At the rev-vdW-DF2//r2SCAN+rVV10 level, the etch step F(g) → F (on its neighbour Ge), with none of the surface's bonds parted (the first reaction of F• near the Ge-Ge back bond of (*Ge)GeF3; once the site has reacted with 2 F2) on Si0.5Ge0.5(100)(2×1) with one F per dimer atom (1.22 nm² cell) (remark: not checked against measurements; its electronic state is in doubt; one random arrangement of the alloy; the product is barely a minimum) shows a ΔE from the separated reactants to the product of -3.22 eV.
According to DD-PBE0 on r2SCAN geometries, an additional lithium atom in the amorphous Si3N4 matrix (Fermi level at mid-gap) (remark: not checked against measurements; a learned potential made the glass; the guest binds to a flaw of the glass in some cells) has a stable charge state q of 1 e.
At the DFT-r2SCAN level, H trapped at a vacancy of O in RuO2 (space group P42/mnm) (H next to 3 Ru and 1 O) (remark: not checked against measurements; run without spin, though r2SCAN would give the crystal moments) shows a vacancy trapping energy of interstitial hydrogen neglecting zero-point energy (positive when trapping is favorable) of 1.11 eV and a ZPE-corrected binding energy of interstitial hydrogen to the vacancy (positive for attraction) of 1.25 eV.
At the transition-state theory on optB88-vdW//r2SCAN+rVV10 level, the reaction Ru(dmbd)(CO)3 → Ru(dmbd)(CO)2* + CO* (Ru(dmbd)(CO)3 = tricarbonyl(2,3-dimethylbutadiene)ruthenium) on clean Ru(0001) (1.01 nm² cell, gas at 10 Pa) (remark: r2SCAN+rVV10 missed its lab check on sticking probabilities; an upper limit; no saddle was found) shows a log10 of the reaction probability per surface collision at 250 °C of 0.0.